First-principles data

r2SCAN+rVV10 run on Ag2HgGeTe4 (space group I-42m) finished: cell volume per atom = 32 Å³/atom